Simulation summary

LAK on r2SCAN geometries predicts that a Ga atom (bonded to 4 O; 3.95 Å from the defect) at an O vacancy holding one H (charge +1; as H on metal; the missing O was bonded to 2 Ga and 1 Zn; nearest metals Ga at 1.8 Å, Ga at 2.1 Å, Ga at 3.2 Å, Zn at 3.4 Å and Zn at 3.4 Å) in non-crystalline In–Ga–Zn oxide with [In]:[Ga]:[Zn] = 1:1:2 (remark: such values missed their lab check; a learned potential made the glass; includes a lasting rearrangement of the glass) has a quadrupole coupling C_Q of ⁷¹Ga of -24.8 MHz.